Calculated properties

When an In atom (bonded to 5 O at 2.04 to 2.21 Å) in low-density amorphous structure of InGaZnO4 at 4.75 grams per cubic centimetre (pristine, quenched model 1) is calculated with r2SCAN with semicore states (remark: such values missed their lab check, which had only other elements; a learned potential made the glass), the quadrupole coupling C_Q of ¹¹⁵In is 309 MHz.